DFT results

With RPBE, we obtain for an ordered alloy formed by replacing 1 out of every 8 P atoms with N in indium phosphide (InP) [#216] (neutral In8P7N cell of symmetry F-43m, in shear on (111) along [11-2], other stresses relaxed) a true shear stress at a shear strain of 1.4% of 0.34 GPa, a true shear stress at a shear strain of 3.5% of 0.80 GPa, a true shear stress at a shear strain of 7% of 1.52 GPa, a true shear stress at a shear strain of 10.5% of 2.13 GPa, a true shear stress at a shear strain of 14% of 2.64 GPa and a true shear stress at a shear strain of 17.5% of 3.07 GPa.

With RPBE, we obtain for aluminum antimonide (AlSb) [#216] (in shear on (111) along [1-10], other stresses relaxed) a true shear stress at a shear strain of 1.4% of 0.34 GPa, a true shear stress at a shear strain of 3.5% of 0.84 GPa, a true shear stress at a shear strain of 7% of 1.64 GPa, a true shear stress at a shear strain of 10.5% of 2.40 GPa, a true shear stress at a shear strain of 14% of 3.07 GPa and a true shear stress at a shear strain of 17.5% of 3.64 GPa.

With PBEsol, we obtain for nickel germanide (NiGe) [#62] (MnP-type structure, axes b < a < c, in shear on (101) along [010], other stresses relaxed) a true shear stress at a shear strain of 1.4% of 1.41 GPa, a true shear stress at a shear strain of 3.5% of 3.46 GPa, a true shear stress at a shear strain of 7% of 6.49 GPa, a true shear stress at a shear strain of 8.8% of 7.56 GPa, a true shear stress at a shear strain of 9.6% of 7.80 GPa and a true shear stress at a shear strain of 10.5% of 7.85 GPa.

Calculations on Cu₃Sn [#59] (D0a structure, axes b < c < a, in shear on (010) along [001], other stresses relaxed) with PBEsol yield a true shear stress at a shear strain of 13.1% of 4.74 GPa and a true shear stress at a shear strain of 14% of 4.50 GPa.

With PBEsol, we obtain for tungsten (W) [#223] (A15 structure, in shear on (001) along [110], other stresses relaxed) (remark: past the first instability in r2SCAN) a true shear stress at a shear strain of 45.5% of 22.0 GPa.

With RPBE, we obtain for hafnium nitride (HfN) [#225] (in shear on (110) along [1-10], other stresses relaxed) (remark: past the first instability in r2SCAN) a true shear stress at a shear strain of 10.5% of 20.0 GPa, a true shear stress at a shear strain of 12.2% of 21.5 GPa, a true shear stress at a shear strain of 14% of 22.0 GPa, a true shear stress at a shear strain of 15.6% of 22.2 GPa, a true shear stress at a shear strain of 17.5% of 21.9 GPa and a true shear stress at a shear strain of 21% of 20.8 GPa.

Calculations on hafnium diboride (HfB₂) [#191] (AlB2-type structure, in shear on (0001) along [1-100], other stresses relaxed) with PBEsol yield a true shear stress at a shear strain of 21% of 42.6 GPa.

Calculations on zirconium nitride (ZrN) [#225] (in shear on (111) along [-1-12], other stresses relaxed) with PBEsol yield a true shear stress at a shear strain of 1.4% of 2.45 GPa, a true shear stress at a shear strain of 3.5% of 6.04 GPa, a true shear stress at a shear strain of 7% of 12.0 GPa, a true shear stress at a shear strain of 10.5% of 17.6 GPa, a true shear stress at a shear strain of 14% of 22.1 GPa and a true shear stress at a shear strain of 17.5% of 25.5 GPa.

Calculations on cobalt (Co) [#194] (in shear on (10-10) along [-12-10], other stresses relaxed) with RPBE yield a true shear stress at a shear strain of 14% of 5.80 GPa.

With r2SCAN, we obtain for BeTe [F-43m] (in shear on (111) along [1-10], other stresses relaxed) a true shear stress at a shear strain of 1.4% of 0.50 GPa, a true shear stress at a shear strain of 3.5% of 1.25 GPa, a true shear stress at a shear strain of 7% of 2.46 GPa, a true shear stress at a shear strain of 10.5% of 3.57 GPa, a true shear stress at a shear strain of 14% of 4.56 GPa and a true shear stress at a shear strain of 17.5% of 5.41 GPa.

With r2SCAN, we obtain for gallium phosphide (GaP) [#216] (in shear on (111) along [11-2], other stresses relaxed) a true shear stress at a shear strain of 1.4% of 0.66 GPa, a true shear stress at a shear strain of 3.5% of 1.59 GPa, a true shear stress at a shear strain of 7% of 3.01 GPa, a true shear stress at a shear strain of 10.5% of 4.24 GPa, a true shear stress at a shear strain of 14% of 5.30 GPa and a true shear stress at a shear strain of 17.5% of 6.18 GPa.

With r2SCAN, we obtain for copper dialuminide (CuAl₂) [#140] (C16 structure, in shear on (110) along [001], other stresses relaxed) (remark: past the first instability in r2SCAN) a true shear stress at a shear strain of 24.5% of 7.83 GPa.

With PBEsol, we obtain for niobium monocarbide (NbC) [#225] (in shear on (110) along [1-10], other stresses relaxed) (remark: past the first instability in r2SCAN) a true shear stress at a shear strain of 10.5% of 27.9 GPa, a true shear stress at a shear strain of 14% of 33.9 GPa, a true shear stress at a shear strain of 17.5% of 37.6 GPa, a true shear stress at a shear strain of 21% of 38.9 GPa and a true shear stress at a shear strain of 24.5% of 38.0 GPa.

Calculations on titanium trialuminide (TiAl₃) [#139] (D022 structure, in shear on (001) along [110], other stresses relaxed) with RPBE (remark: past the first instability in r2SCAN) yield a true shear stress at a shear strain of 21% of 14.0 GPa, a true shear stress at a shear strain of 22.7% of 14.2 GPa, a true shear stress at a shear strain of 24.5% of 14.0 GPa and a true shear stress at a shear strain of 28% of 13.1 GPa.

Calculations on C [P63/mmc] (graphitic structure, in shear on (10-10) along [-12-10], other stresses relaxed) with rev-vdW-DF2 (remark: past the first instability in r2SCAN+rVV10) yield a true shear stress at a shear strain of 1.4% of 6.06 GPa, a true shear stress at a shear strain of 3.5% of 15.1 GPa, a true shear stress at a shear strain of 7% of 30.1 GPa, a true shear stress at a shear strain of 10.5% of 44.7 GPa, a true shear stress at a shear strain of 14% of 58.8 GPa and a true shear stress at a shear strain of 17.5% of 71.9 GPa.

With PBEsol, we obtain for In2O3 [Ia-3] (bixbyite-type structure, in shear on (011) along [11-1], other stresses relaxed) a true shear stress at a shear strain of 21% of 11.1 GPa, a true shear stress at a shear strain of 24.5% of 11.9 GPa, a true shear stress at a shear strain of 26.2% of 11.9 GPa, a true shear stress at a shear strain of 26.7% of 11.8 GPa, a true shear stress at a shear strain of 27.1% of 11.5 GPa and a true shear stress at a shear strain of 28% of 11.4 GPa.

With r2SCAN, we obtain for an ordered alloy formed by replacing 1 out of every 4 Al atoms with B in aluminum nitride (AlN) [#186] (wurtzite structure, neutral Al3BN4 cell of symmetry Cm, B fills whole (0001) planes, in shear on (10-10) along [-12-10], other stresses relaxed) (remark: the cell distorts with no load, and only one orientation of that was followed; B has broken a bond, so the cell is no longer wurtzite) a true shear stress at a shear strain of 21% of 12.3 GPa, a true shear stress at a shear strain of 22.8% of 12.1 GPa and a true shear stress at a shear strain of 24.5% of 11.5 GPa.

Calculations on RhAl [Pm-3m] (in shear on (110) along [001], other stresses relaxed) with PBEsol (remark: past the first instability in r2SCAN) yield a true shear stress at a shear strain of 21% of 16.4 GPa, a true shear stress at a shear strain of 24.5% of 17.0 GPa, a true shear stress at a shear strain of 28% of 17.1 GPa and a true shear stress at a shear strain of 31.5% of 16.7 GPa.

Calculations on boron arsenide (BAs) [#216] (under a constant hydrostatic pressure of 8 GPa, in shear on (111) along [11-2], other stresses relaxed, stress and strain counted from the hydrostatic state) with RPBE yield a true shear stress at a shear strain of 1.4% of 1.63 GPa, a true shear stress at a shear strain of 3.5% of 3.97 GPa, a true shear stress at a shear strain of 7% of 7.54 GPa, a true shear stress at a shear strain of 10.5% of 10.6 GPa, a true shear stress at a shear strain of 14% of 13.0 GPa and a true shear stress at a shear strain of 17.5% of 14.7 GPa.

With r2SCAN, we obtain for an ordered alloy formed by replacing 1 out of every 16 Si atoms with Te in silicon (Si) [#227] (neutral Si15Te cell of symmetry R3m, in shear on (111) along [11-2], other stresses relaxed) (remark: the structure may change to another form before the highest stress; the cell distorts with no load, and only one orientation of that was followed; a metastable form, as the cell has a lower one with no load) a true shear stress at a shear strain of 31.5% of 6.80 GPa, a true shear stress at a shear strain of 35% of 7.23 GPa, a true shear stress at a shear strain of 38.5% of 7.50 GPa, a true shear stress at a shear strain of 42% of 7.63 GPa and a true shear stress at a shear strain of 45.5% of 7.61 GPa.

With r2SCAN, we obtain for nickel (Ni) [#225] (in shear on (001) along [110], other stresses relaxed) (remark: past the first instability in PBEsol) a true shear stress at a shear strain of 17.5% of 18.2 GPa, a true shear stress at a shear strain of 21% of 19.0 GPa, a true shear stress at a shear strain of 24.5% of 19.2 GPa, a true shear stress at a shear strain of 28% of 19.0 GPa and a true shear stress at a shear strain of 31.5% of 18.1 GPa.

With RPBE, we obtain for vanadium aluminum carbide (V₂AlC) [#194] (MAX-phase structure, in shear on (0001) along [2-1-10], other stresses relaxed) a true shear stress at a shear strain of 1.4% of 2.00 GPa, a true shear stress at a shear strain of 3.5% of 4.92 GPa, a true shear stress at a shear strain of 7% of 9.28 GPa, a true shear stress at a shear strain of 10.5% of 12.5 GPa, a true shear stress at a shear strain of 12.2% of 13.4 GPa and a true shear stress at a shear strain of 14% of 13.8 GPa.

With RPBE, we obtain for aluminum arsenide (AlAs) [#216] (in shear on (001) along [110], other stresses relaxed) a true shear stress at a shear strain of 1.4% of 0.71 GPa, a true shear stress at a shear strain of 3.5% of 1.76 GPa, a true shear stress at a shear strain of 7% of 3.49 GPa, a true shear stress at a shear strain of 10.5% of 5.13 GPa, a true shear stress at a shear strain of 14% of 6.65 GPa and a true shear stress at a shear strain of 17.5% of 8.02 GPa.

Calculations on CoFe [Pm-3m] (in shear on (112) along [-1-11], other stresses relaxed) with RPBE yield a true shear stress at a shear strain of 1.4% of 0.91 GPa, a true shear stress at a shear strain of 3.5% of 2.23 GPa, a true shear stress at a shear strain of 7% of 4.16 GPa, a true shear stress at a shear strain of 10.5% of 5.70 GPa, a true shear stress at a shear strain of 14% of 6.79 GPa and a true shear stress at a shear strain of 17.5% of 7.39 GPa.